Computed values

Formula & System & Method & Remark & Result \\
\hline
6-atom Al cluster on α-SiO$_{2}$(101) (cristobalite) with a surface F density of 4.9 nm⁻² & most stable structure located, not reacted with the substrate & HSE06+D3(BJ)//r²SCAN+rVV10 & the same calculation in r2SCAN+rVV10 missed its lab check; rests on an intact structure that is metastable against reacting with the surface & E$_{b}$/n relative to isolated adatoms (positive = attractive) 1.70 eV; average binding energy per atom of the supported cluster, free-atom reference (positive = bound) 2.06 eV; splitting energy into 4-atom + 2-atom adsorbed clusters 3.67 eV \\
supported Cu_6 cluster on bare β-phase Si$_{3}$N$_{4}$(0001) & most stable structure located, not reacted with the substrate & rev-vdW-DF2 & the same calculation in r2SCAN+rVV10 missed its lab check; the surface is metastable, as it has a lower form & E$_{b}$/n relative to isolated adatoms (positive = attractive) 0.28 eV; excess energy per atom relative to the bulk metal 0.20 eV; average binding energy per atom of the supported cluster, free-atom reference (positive = bound) 3.39 eV; splitting energy into 4-atom + 2-atom adsorbed clusters 0.22 eV; splitting energy into 3-atom + 3-atom adsorbed clusters 0.59 eV \\